formula	case	method	remark	quadrupole coupling C_Q of ¹⁷O [MHz]
InGaZnO4 in a low-density amorphous state at 4.75 g/cm³	O atom (bonded to 1 In, 1 Ga and 1 Zn at 1.83 to 2.09 Å) (the lower in coupling of 2 such), quenched structure 7, no defects	LAK on r2SCAN geometries	such values missed their lab check; a learned potential made the glass	3.64